Relaxed structures from a DFT study of W on Si's site at the C core of the Frank partial of vacancy type in SiC (P63mc)

They can include metastable forms and reference structures, such as a clean host or a free molecule. Learned potentials proposed many of the starting structures, and made any amorphous part.

The defect in the dipole's cell (C360Si359W, net moment 2 μB), relaxed in r2SCAN:
720
Lattice="15.9459 -19.0004 0.0069 16.0182 19.0004 0.1043 0 0 12.3107" pbc="T T T"
C 15.935 -9.072 0.032
Si 19.472 -8.429 0.05
C 14.196 -6.489 0.049
C 21.251 -8.988 0.053
C 19.48 -6.542 0.072
Si 15.981 -5.928 0.067
Si 21.235 -5.862 0.075
C 16.03 -4.058 0.103
C 21.252 -3.996 0.094
C 10.711 -3.719 0.063
Si 17.793 -3.436 0.109
Si 12.547 -3.336 0.1
C 17.87 -1.563 0.148
C 8.996 2.904 0.11
Si 10.738 3.762 0.147
Si 21.247 3.989 0.146
Si 16.03 4.057 0.15
C 10.694 5.618 0.113
Si 7.119 5.768 0.065
C 21.275 5.849 0.106
C 16.009 5.93 0.122
Si 12.46 6.381 0.116
Si 17.77 6.57 0.115
C 7.127 7.671 0.063
C 12.47 8.258 0.095
C 17.768 8.462 0.091
Si 10.662 8.689 0.085
Si 15.991 9.078 0.091
C 10.664 10.569 0.065
C 12.682 -1.509 0.183
Si 10.968 -0.866 0.223
Si 16.13 -0.934 0.158
Si 21.357 -0.913 0.15
C 16.12 0.931 0.189
Si 14.383 1.551 0.202
Si 19.537 1.551 0.22
C 14.292 3.41 0.158
C 19.491 3.421 0.154
C 11.007 0.923 0.285
C 21.274 0.916 0.303
Si 9.17 1.056 0.321
W 6.593 0.303 1.146
C 25.258 0.461 1.347
C 7.999 -3.349 1.412
Si 4.46 -2.301 1.429
C 4.479 -0.373 1.383
Si 0.791 0.323 1.432
C 16.783 -16.751 1.476
C 18.619 -14.194 1.526
C 13.233 -14.038 1.503
Si 15.032 -13.488 1.516
C 15.042 -11.569 1.545
C 9.731 -11.102 1.519
Si 13.286 -10.824 1.538
C 7.945 -8.394 1.503
Si 11.515 -8.152 1.539
C 6.163 -5.686 1.48
Si 7.971 -5.249 1.465
C 2.628 -2.91 1.451
Si 24.227 -1.102 1.539
C 30.892 -0.306 1.541
Si 27.185 0.531 1.481
C 6.365 2.451 1.51
Si 2.667 2.881 1.479
Si 20.404 -13.5 1.554
C 20.4 -11.573 1.577
Si 18.606 -10.989 1.564
C 18.597 -9.09 1.582
C 13.266 -8.932 1.555
C 23.925 -8.739 1.601
Si 16.829 -8.454 1.578
Si 22.118 -8.299 1.597
C 16.844 -6.565 1.603
C 22.117 -6.432 1.611
C 11.521 -6.27 1.556
Si 18.609 -5.934 1.613
Si 13.339 -5.833 1.59
Si 23.866 -5.707 1.601
C 18.645 -4.061 1.641
C 13.397 -3.984 1.634
C 23.843 -3.887 1.598
Si 15.181 -3.417 1.647
Si 20.395 -3.402 1.641
Si 9.814 -3.031 1.602
Si 25.497 -2.974 1.593
C 29.109 -2.932 1.568
C 27.365 2.52 1.564
Si 29.188 3.026 1.578
Si 8.043 3.372 1.629
Si 23.877 3.799 1.578
C 8.045 5.263 1.618
C 23.932 5.645 1.589
Si 25.754 6.001 1.603
Si 9.783 6.118 1.644
Si 20.414 6.506 1.643
C 9.801 7.996 1.627
Si 7.983 8.385 1.606
C 15.123 8.423 1.634
C 20.416 8.387 1.622
Si 23.993 8.718 1.61
Si 13.33 8.944 1.63
Si 18.654 9.075 1.625
C 13.32 10.844 1.608
C 18.641 10.972 1.607
Si 11.512 11.303 1.602
Si 22.2 11.406 1.604
Si 16.857 11.632 1.605
C 11.496 13.217 1.59
C 16.84 13.553 1.585
Si 13.218 14.09 1.582
Si 18.637 14.171 1.58
Si 14.972 16.755 1.557
C 15.272 -1.552 1.694
C 20.489 -1.542 1.683
Si 13.543 -0.915 1.716
Si 18.729 -0.936 1.692
C 13.553 0.927 1.747
C 18.693 0.928 1.748
Si 16.955 1.562 1.727
C 11.676 3.325 1.699
C 16.894 3.439 1.692
C 22.091 3.359 1.689
Si 13.409 3.992 1.692
Si 18.64 4.055 1.689
C 13.372 5.843 1.66
C 18.64 5.93 1.657
Si 15.125 6.537 1.657
C 9.92 -1.193 1.777
Si 11.81 1.51 1.792
Si 22.166 1.514 1.88
C 8.705 -0.136 2.074
C 7.315 -0.677 2.705
Si 24.478 1.275 2.833
Si 7.178 -2.594 2.932
Si 3.56 0.303 2.921
C 14.04 -16.692 3.008
Si 15.874 -16.098 3.019
Si 12.382 -13.299 3.046
Si 8.848 -7.86 3.043
C 8.834 -5.963 3.023
Si 5.306 -4.965 3.013
C 5.339 -3.026 2.979
C 1.708 -0.325 2.967
C 28.058 -0.269 3.042
C 3.589 2.244 3.009
Si 5.398 2.956 3.039
C 15.914 -14.171 3.051
Si 17.713 -13.552 3.067
C 17.717 -11.632 3.097
C 12.384 -11.386 3.072
Si 15.942 -10.968 3.089
Si 21.262 -10.874 3.126
Si 10.637 -10.573 3.061
C 15.935 -9.072 3.109
C 21.251 -8.988 3.131
C 10.601 -8.683 3.072
Si 14.178 -8.367 3.101
Si 19.472 -8.429 3.128
Si 24.799 -8.035 3.142
C 14.196 -6.489 3.126
C 19.48 -6.542 3.149
C 24.8 -6.165 3.139
Si 15.982 -5.929 3.145
Si 10.661 -5.58 3.095
Si 26.522 -5.265 3.136
C 10.707 -3.714 3.142
Si 22.99 -3.314 3.136
C 26.492 -3.336 3.129
Si 28.158 -2.332 3.102
C 23.154 -1.418 3.11
Si 29.96 0.356 3.077
C 24.697 3.092 3.095
Si 26.543 3.324 3.113
C 5.377 4.908 3.095
C 26.601 5.246 3.137
Si 7.118 5.767 3.147
Si 23.074 6.326 3.14
C 7.126 7.67 3.145
C 23.076 8.2 3.147
C 10.664 10.569 3.144
C 21.302 10.84 3.146
C 15.974 10.981 3.148
Si 14.175 11.554 3.143
Si 19.535 11.58 3.143
C 14.147 13.495 3.124
C 19.523 13.497 3.123
Si 15.928 14.188 3.12
C 15.902 16.116 3.1
Si 17.726 16.75 3.088
Si 21.235 -5.862 3.153
C 16.03 -4.058 3.179
C 21.252 -3.996 3.172
Si 17.793 -3.436 3.186
Si 12.546 -3.339 3.176
C 17.87 -1.563 3.225
Si 16.129 -0.934 3.233
Si 21.357 -0.913 3.227
C 8.986 2.876 3.188
C 14.292 3.41 3.235
C 19.491 3.421 3.232
Si 10.732 3.754 3.225
Si 21.248 3.989 3.224
Si 16.03 4.057 3.227
C 10.69 5.612 3.191
C 21.275 5.849 3.184
C 16.009 5.93 3.199
Si 12.459 6.378 3.195
Si 17.77 6.57 3.193
C 12.469 8.257 3.174
C 17.768 8.462 3.169
Si 10.662 8.689 3.164
Si 21.32 8.951 3.157
Si 15.991 9.078 3.169
C 12.677 -1.512 3.253
Si 10.962 -0.877 3.297
C 16.119 0.931 3.264
Si 14.382 1.551 3.275
Si 19.537 1.551 3.297
C 11.021 0.912 3.353
C 21.274 0.916 3.38
Si 9.205 1.032 3.456
Si 6.301 0.239 4.33
C 4.471 -0.362 4.442
C 25.257 0.461 4.425
C 8 -3.351 4.502
C 2.624 -2.906 4.528
Si 4.451 -2.315 4.504
Si 0.783 0.323 4.51
C 16.781 -16.752 4.553
C 18.617 -14.195 4.604
C 13.233 -14.038 4.581
Si 15.032 -13.488 4.594
Si 20.401 -13.499 4.635
C 15.042 -11.569 4.622
C 9.73 -11.102 4.597
Si 18.605 -10.99 4.643
Si 13.286 -10.824 4.615
C 13.266 -8.932 4.633
C 7.945 -8.394 4.581
Si 11.515 -8.151 4.617
C 11.521 -6.269 4.633
C 6.163 -5.687 4.559
Si 7.972 -5.249 4.55
C 29.109 -2.933 4.646
Si 24.227 -1.102 4.617
C 30.888 -0.306 4.621
Si 27.185 0.531 4.559
C 6.338 2.297 4.562
C 27.365 2.52 4.642
Si 2.664 2.88 4.553
Si 14.971 16.755 4.635
C 20.398 -11.574 4.659
C 18.597 -9.091 4.66
C 23.925 -8.741 4.68
Si 16.829 -8.454 4.655
Si 22.118 -8.3 4.675
C 16.844 -6.565 4.68
C 22.118 -6.433 4.689
Si 18.61 -5.934 4.691
Si 13.34 -5.834 4.667
Si 23.866 -5.707 4.679
C 18.646 -4.062 4.718
C 13.397 -3.984 4.71
C 23.843 -3.888 4.676
Si 15.181 -3.418 4.723
Si 20.396 -3.402 4.719
Si 9.815 -3.02 4.686
Si 25.497 -2.974 4.671
Si 29.187 3.026 4.656
Si 8.035 3.314 4.706
Si 23.877 3.799 4.655
C 8.029 5.225 4.695
C 23.932 5.644 4.667
C 13.371 5.841 4.738
C 18.64 5.93 4.735
Si 25.754 6.001 4.68
Si 9.777 6.103 4.722
Si 15.125 6.536 4.734
Si 20.414 6.506 4.721
C 9.797 7.987 4.705
Si 7.982 8.382 4.685
C 15.123 8.423 4.712
C 20.416 8.387 4.701
Si 23.993 8.718 4.688
Si 13.33 8.943 4.708
Si 18.654 9.075 4.704
C 13.32 10.843 4.686
C 18.64 10.972 4.687
Si 11.511 11.302 4.681
Si 22.2 11.406 4.683
Si 16.857 11.632 4.683
C 11.496 13.217 4.668
C 16.84 13.554 4.663
Si 13.217 14.089 4.66
Si 18.636 14.17 4.657
C 15.271 -1.553 4.768
C 20.489 -1.542 4.76
Si 13.543 -0.916 4.79
Si 18.73 -0.936 4.768
C 13.558 0.926 4.821
C 18.693 0.928 4.825
Si 16.955 1.562 4.803
C 11.676 3.32 4.774
C 16.894 3.438 4.769
C 22.091 3.358 4.767
Si 13.408 3.99 4.768
Si 18.64 4.055 4.766
C 9.936 -1.183 4.868
Si 11.817 1.504 4.868
Si 22.165 1.514 4.958
C 8.754 -0.066 5.113
C 7.275 -0.558 5.68
Si 24.477 1.275 5.911
Si 7.178 -2.518 5.983
C 1.712 -0.325 6.042
Si 3.553 0.305 6.009
C 14.04 -16.692 6.087
Si 15.873 -16.098 6.097
C 15.913 -14.172 6.129
Si 17.712 -13.554 6.145
Si 12.382 -13.299 6.124
C 12.384 -11.386 6.15
Si 10.637 -10.573 6.139
C 10.602 -8.683 6.149
Si 8.848 -7.859 6.121
C 8.836 -5.963 6.101
Si 5.313 -4.954 6.089
C 5.345 -3.008 6.053
C 28.057 -0.27 6.121
C 3.583 2.238 6.087
Si 5.397 2.916 6.114
C 17.716 -11.634 6.175
Si 15.942 -10.969 6.167
Si 21.264 -10.878 6.203
C 15.936 -9.073 6.187
C 21.253 -8.99 6.21
Si 14.179 -8.367 6.178
Si 19.473 -8.431 6.205
Si 24.799 -8.036 6.219
C 14.197 -6.489 6.203
C 19.481 -6.543 6.227
C 24.8 -6.166 6.217
Si 15.982 -5.929 6.222
Si 21.236 -5.862 6.23
Si 10.663 -5.578 6.171
Si 26.522 -5.265 6.213
C 21.252 -3.996 6.25
C 10.711 -3.713 6.218
Si 22.99 -3.314 6.214
C 26.492 -3.336 6.207
Si 28.158 -2.332 6.18
C 23.153 -1.418 6.188
Si 29.958 0.356 6.156
C 24.697 3.092 6.173
Si 26.543 3.324 6.191
C 5.381 4.879 6.162
C 26.601 5.246 6.215
Si 7.116 5.752 6.222
Si 23.073 6.326 6.218
C 7.126 7.659 6.22
C 23.076 8.2 6.225
C 17.768 8.462 6.247
Si 10.66 8.685 6.241
Si 21.32 8.952 6.235
Si 15.991 9.078 6.247
C 10.664 10.566 6.221
C 21.303 10.841 6.224
C 15.974 10.981 6.226
Si 14.175 11.553 6.221
Si 19.538 11.583 6.221
C 14.147 13.495 6.202
C 19.528 13.503 6.201
Si 15.928 14.188 6.198
C 15.902 16.117 6.178
Si 17.725 16.749 6.168
C 16.031 -4.059 6.256
Si 17.794 -3.436 6.263
Si 12.55 -3.339 6.253
C 17.872 -1.563 6.301
C 12.689 -1.512 6.332
Si 16.132 -0.935 6.309
Si 21.356 -0.913 6.305
C 16.122 0.93 6.341
C 8.986 2.867 6.27
C 14.292 3.41 6.311
C 19.491 3.421 6.31
Si 10.732 3.748 6.302
Si 21.247 3.988 6.302
Si 16.03 4.056 6.304
C 10.688 5.607 6.268
C 21.275 5.849 6.262
C 16.009 5.929 6.277
Si 12.458 6.377 6.272
Si 17.77 6.57 6.27
C 12.468 8.255 6.251
Si 10.977 -0.872 6.376
C 11.04 0.917 6.434
Si 14.386 1.55 6.351
Si 19.536 1.551 6.375
C 21.273 0.916 6.458
Si 9.221 1.026 6.539
Si 6.346 0.234 7.375
C 4.489 -0.358 7.511
C 25.257 0.461 7.502
C 16.782 -16.753 7.632
C 6.167 -5.679 7.635
Si 7.973 -5.232 7.619
C 8.003 -3.324 7.562
C 2.628 -2.903 7.605
Si 4.457 -2.308 7.581
Si 0.787 0.324 7.59
Si 27.184 0.531 7.637
C 6.347 2.288 7.642
Si 2.663 2.878 7.634
C 18.617 -14.199 7.681
C 13.233 -14.038 7.659
Si 15.031 -13.488 7.672
Si 20.406 -13.515 7.709
C 15.042 -11.57 7.7
C 20.401 -11.584 7.733
C 9.73 -11.102 7.675
Si 18.607 -10.994 7.72
Si 13.286 -10.824 7.693
C 18.598 -9.093 7.738
C 13.267 -8.932 7.71
Si 16.83 -8.455 7.733
C 7.944 -8.394 7.658
Si 11.516 -8.152 7.693
C 11.524 -6.271 7.709
Si 13.342 -5.834 7.744
Si 25.497 -2.974 7.749
C 29.109 -2.932 7.724
Si 24.227 -1.102 7.695
C 30.891 -0.306 7.698
C 27.365 2.52 7.72
Si 29.187 3.026 7.734
Si 23.876 3.799 7.733
C 23.932 5.644 7.745
C 11.496 13.216 7.745
C 16.842 13.555 7.741
Si 13.218 14.089 7.738
Si 18.639 14.172 7.735
Si 14.972 16.755 7.714
C 23.925 -8.743 7.757
Si 22.119 -8.3 7.752
C 16.844 -6.566 7.758
C 22.118 -6.433 7.766
Si 18.609 -5.934 7.769
Si 23.866 -5.707 7.757
C 18.645 -4.061 7.796
C 13.402 -3.985 7.786
C 23.843 -3.887 7.754
Si 15.184 -3.418 7.8
Si 20.395 -3.402 7.797
Si 9.822 -3.017 7.759
C 15.281 -1.554 7.845
C 20.488 -1.542 7.838
Si 18.729 -0.936 7.846
Si 8.036 3.31 7.785
C 16.893 3.438 7.847
C 22.091 3.358 7.845
Si 13.409 3.991 7.846
Si 18.639 4.054 7.844
C 8.028 5.221 7.773
C 13.371 5.842 7.815
C 18.64 5.93 7.813
Si 25.753 6.001 7.758
Si 9.777 6.1 7.799
Si 15.125 6.537 7.812
Si 20.414 6.506 7.799
C 9.797 7.984 7.782
Si 7.982 8.379 7.761
C 15.123 8.423 7.79
C 20.416 8.388 7.778
Si 23.993 8.718 7.765
Si 13.329 8.943 7.786
Si 18.655 9.076 7.782
C 13.32 10.843 7.764
C 18.641 10.974 7.764
Si 11.511 11.301 7.758
Si 22.203 11.41 7.76
Si 16.858 11.633 7.761
C 9.956 -1.184 7.945
Si 13.556 -0.916 7.866
C 13.569 0.926 7.9
C 18.692 0.928 7.903
Si 11.832 1.508 7.946
Si 16.954 1.562 7.882
C 11.678 3.322 7.852
Si 22.165 1.514 8.036
C 8.766 -0.077 8.178
C 7.293 -0.566 8.736
Si 24.477 1.275 8.988
C 5.351 -3.006 9.129
Si 7.187 -2.518 9.056
C 1.72 -0.325 9.118
Si 3.568 0.304 9.087
C 14.041 -16.692 9.164
Si 15.874 -16.098 9.176
C 15.913 -14.172 9.207
Si 17.712 -13.554 9.223
Si 12.382 -13.299 9.202
C 12.384 -11.385 9.227
Si 15.942 -10.969 9.244
Si 10.637 -10.573 9.216
C 10.602 -8.682 9.226
Si 8.849 -7.858 9.195
C 8.838 -5.961 9.172
Si 10.666 -5.58 9.246
Si 5.316 -4.951 9.167
C 28.058 -0.269 9.198
Si 29.96 0.356 9.234
C 3.587 2.237 9.166
Si 5.403 2.907 9.196
C 5.383 4.874 9.242
Si 17.73 16.75 9.247
C 17.716 -11.634 9.251
Si 21.263 -10.877 9.278
C 15.936 -9.073 9.265
C 21.252 -8.99 9.285
Si 14.179 -8.367 9.256
Si 19.473 -8.43 9.283
Si 24.799 -8.036 9.296
C 14.197 -6.488 9.282
C 19.48 -6.543 9.305
C 24.8 -6.166 9.294
Si 15.982 -5.929 9.3
Si 21.235 -5.862 9.308
Si 26.522 -5.265 9.291
C 16.03 -4.058 9.335
C 21.252 -3.996 9.327
C 10.719 -3.718 9.29
Si 17.794 -3.436 9.342
Si 12.556 -3.34 9.329
Si 22.99 -3.314 9.292
C 26.493 -3.335 9.284
Si 28.158 -2.332 9.258
C 23.153 -1.418 9.266
C 8.988 2.864 9.35
C 24.697 3.092 9.251
Si 26.543 3.324 9.269
C 26.601 5.246 9.293
C 10.689 5.607 9.346
Si 7.116 5.754 9.298
C 21.275 5.849 9.34
Si 23.073 6.326 9.295
Si 12.458 6.377 9.35
Si 17.77 6.57 9.348
C 7.126 7.661 9.297
C 23.076 8.2 9.302
C 12.468 8.255 9.329
C 17.768 8.462 9.324
Si 10.66 8.685 9.318
Si 21.321 8.953 9.312
Si 15.992 9.079 9.324
C 10.664 10.566 9.298
C 21.304 10.843 9.301
C 15.975 10.982 9.303
Si 14.175 11.554 9.298
Si 19.539 11.585 9.299
C 14.148 13.495 9.28
C 19.53 13.505 9.278
Si 15.93 14.189 9.276
C 15.904 16.118 9.256
C 17.871 -1.563 9.381
C 12.707 -1.515 9.405
Si 11.005 -0.874 9.444
Si 16.131 -0.935 9.39
Si 21.356 -0.913 9.383
C 16.121 0.93 9.422
Si 14.384 1.55 9.434
C 14.292 3.409 9.39
C 19.491 3.421 9.387
Si 10.734 3.749 9.381
Si 21.247 3.988 9.379
Si 16.031 4.056 9.383
C 16.01 5.929 9.355
C 11.053 0.917 9.506
C 21.273 0.916 9.535
Si 19.536 1.551 9.453
Si 9.239 1.023 9.597
Si 6.358 0.211 10.447
C 8.017 -3.344 10.631
C 4.502 -0.363 10.59
C 25.257 0.461 10.58
C 16.785 -16.752 10.709
C 13.233 -14.038 10.736
Si 15.032 -13.488 10.75
C 7.946 -8.393 10.734
C 6.169 -5.68 10.712
Si 7.978 -5.242 10.693
C 2.632 -2.902 10.684
Si 4.463 -2.31 10.66
Si 0.793 0.324 10.668
Si 27.185 0.531 10.714
C 6.355 2.289 10.739
Si 2.668 2.879 10.715
C 18.618 -14.196 10.758
Si 20.403 -13.502 10.782
C 15.042 -11.569 10.778
C 20.399 -11.576 10.806
C 9.731 -11.101 10.752
Si 18.606 -10.99 10.796
Si 13.286 -10.824 10.77
C 18.597 -9.091 10.815
C 13.267 -8.932 10.788
C 23.925 -8.74 10.833
Si 16.829 -8.454 10.811
Si 22.118 -8.3 10.829
Si 11.515 -8.152 10.771
C 16.843 -6.565 10.836
C 22.117 -6.432 10.844
C 11.522 -6.27 10.788
Si 18.609 -5.934 10.846
Si 13.34 -5.833 10.823
Si 23.866 -5.707 10.834
C 23.843 -3.887 10.831
Si 9.834 -3.027 10.829
Si 25.497 -2.974 10.826
C 29.11 -2.932 10.801
Si 24.227 -1.102 10.772
C 30.893 -0.305 10.775
C 27.365 2.52 10.798
Si 29.187 3.026 10.812
Si 23.876 3.799 10.811
C 8.028 5.232 10.848
C 23.932 5.645 10.822
Si 25.754 6.001 10.836
Si 7.982 8.383 10.837
Si 23.994 8.719 10.842
C 13.32 10.844 10.841
C 18.642 10.974 10.841
Si 11.512 11.302 10.835
Si 22.203 11.41 10.837
Si 16.858 11.633 10.838
C 11.497 13.217 10.823
C 16.842 13.556 10.818
Si 13.218 14.09 10.815
Si 18.64 14.173 10.813
Si 14.973 16.756 10.792
C 18.645 -4.061 10.874
C 13.398 -3.983 10.868
Si 15.182 -3.417 10.88
Si 20.395 -3.402 10.875
C 15.275 -1.553 10.928
C 20.488 -1.542 10.916
Si 18.729 -0.936 10.925
Si 8.037 3.324 10.863
C 11.679 3.324 10.932
C 16.893 3.438 10.925
C 22.091 3.358 10.922
Si 13.41 3.991 10.924
Si 18.64 4.055 10.922
C 13.372 5.843 10.893
C 18.64 5.93 10.89
Si 9.778 6.105 10.877
Si 15.126 6.537 10.889
Si 20.414 6.506 10.876
C 9.797 7.988 10.86
C 15.123 8.423 10.867
C 20.416 8.388 10.855
Si 13.33 8.944 10.863
Si 18.655 9.076 10.859
C 9.997 -1.197 10.998
Si 13.547 -0.917 10.952
C 13.559 0.926 10.985
C 18.692 0.928 10.982
Si 11.819 1.508 11.031
Si 16.955 1.562 10.961
Si 22.165 1.514 11.113
C 8.819 -0.125 11.211
C 7.403 -0.635 11.728
Si 7.193 -2.554 12.122
Si 24.478 1.275 12.066
C 14.041 -16.691 12.241
Si 5.314 -4.954 12.245
C 5.352 -3.01 12.206
C 1.722 -0.323 12.195
Si 3.59 0.303 12.183
C 3.593 2.244 12.247
Si 15.875 -16.098 12.253
C 15.914 -14.171 12.284
Si 17.714 -13.553 12.3
Si 12.382 -13.299 12.279
C 17.717 -11.633 12.329
C 12.384 -11.385 12.305
Si 15.943 -10.968 12.322
Si 10.638 -10.573 12.294
C 10.602 -8.682 12.304
Si 14.178 -8.367 12.334
Si 8.848 -7.859 12.274
C 8.836 -5.963 12.253
Si 10.663 -5.581 12.326
Si 28.158 -2.332 12.335
C 23.154 -1.418 12.344
C 28.059 -0.269 12.275
Si 29.961 0.356 12.31
Si 5.4 2.949 12.282
C 24.697 3.092 12.328
Si 26.543 3.324 12.346
C 5.378 4.907 12.311
C 15.905 16.118 12.333
Si 17.732 16.752 12.326
Si 21.263 -10.874 12.355
Si 24.799 -8.035 12.374
C 24.8 -6.165 12.372
Si 26.522 -5.265 12.368
Si 22.99 -3.314 12.369
C 26.493 -3.335 12.362
C 26.601 5.246 12.37
Si 23.074 6.327 12.373
C 23.076 8.2 12.38
Si 21.32 8.952 12.39
C 21.303 10.841 12.377
C 15.974 10.981 12.38
Si 14.175 11.554 12.376
Si 19.538 11.583 12.376
C 14.148 13.495 12.357
C 19.529 13.503 12.356
Si 15.93 14.189 12.354
